Calculated properties

When a neutral missing As atom (site 2 of 3) in GaAl3PAs3 (space group R3m) (32-atom cell, from the pure elements) is calculated with DFT-PBEsol (remark: doubtful: it includes the strain energy of another functional's geometry), the formation enthalpy is 3.87 eV. We ran DFT-PBE on a neutral Mg-on-Zn antisite in MgZn3O4 (space group P-43m) (32-atom cell, from the pure elements) and found that its formation enthalpy is -2.43 eV.